According to r²SCAN, Mg3HfO5 (space group Pmn21) has a net magnetization of 0.0 μB per atom.
According to r2SCAN+rVV10, Pd2SeS (space group P42/mcm) has a V/N of 20 Å3/atom.
At the r2SCAN+U level, MnTeO$_4$ (space group I4$_1$md) shows a V/N of 12 Å3/atom.
At the r²SCAN level, Co$_{12}$Pd$_4$N$_3$ (space group P4/mmm) shows a computed bandgap energy of 0.0 eV.
According to r2SCAN+U, MnCrO$_3$ (space group Cc) has a formation energy from the elements of -2.2 eV/atom.
At the r²SCAN level, Ba$_2$AgC (space group P-1) shows a density ρ of 4.67 g/cc, an energy relative to competing phases of 62 meV atom⁻¹, an atomization energy per atom of 3.77 eV/atom and a DOS at E$_F$ of 1.04 per eV per atom.
At the r2SCAN+rVV10 level, AuRuF$_7$ (space group P2$_1$2$_1$2$_1$) shows a computed bandgap energy of 0.8 eV.
According to HSEsol, Sr3CaH6F2 (space group F-43m) has a formation energy from the elements of -1.5 eV/atom.
According to r²SCAN, Sr2LaTaO6 (space group P21) has a bulk modulus K of 127 GPa.
According to the relaxation of a second structure type (r2SCAN), zinc blende MnTe has a computed Kohn–Sham gap of the rocksalt phase of 0.60 eV.
At the r2SCANh level, Mo$_2$Si$_2$O$_7$ (space group C2/m) shows a net magnetization of 0.0 μB per atom.
At the r2SCAN+U level, CeICl (space group P6$_3$mc) shows a max. AM spin splitting of 0.00 eV, an average altermagnetic spin splitting of 0.000 eV and an energy of the lowest non-altermagnetic order relative to the lowest altermagnetic order of 0.2 meV per magnetic atom.
At the r2SCAN+U level, KV(HPO$_3$)$_2$ (space group Cmc2$_1$) shows a formation energy from the elements of -2.1 eV/atom.
At the HSE level, Na$_3$Ni$_7$Al$_6$O$_{24}$ (space group Amm2) shows a formation energy from the elements of -1.8 eV/atom.
At the r²SCAN level, YIn$_3$O$_3$ (space group P4/nmm) shows a V/N of 17 Å3/atom.
According to r²SCAN, the (100) surface of Pt8ReO4(PO4)(SO4)6 (space group P-4) has a surface energy of 0.5 J/m2.